{"compound": "ferroelectric orthorhombic hafnium oxide", "system": "magnesium-vacancy pair (Mg_{Hf}–V_{O}), charge +1, spin 1/2, on the O site with 3 Hf at a mean 2.10 Å, about C1 symmetry, nucleus: Hf with 7 O at 2.09 to 2.21 Å, 2.14 Å from the atom with the most spin", "method": "HSE06", "remark": "this charge is never the stable one; the electron may be partly the host's own; the isotropic part lacks core polarization", "isotropic hyperfine coupling constant of ¹⁷⁷Hf [MHz]": -20.9, "¹⁷⁷Hf anisotropic hyperfine parameter b (A∥ = a + 2b) [MHz]": -0.82}
{"compound": "orthorhombic lead zirconate", "system": "cobalt incorporated on the lead sublattice (Co_{Pb}), site 4g, CN = 4 (O), d_avg = 2.50 Å", "method": "r2SCAN with HSE06 band edges", "remark": "this method missed its lab check", "lowest stable charge state [e]": -3}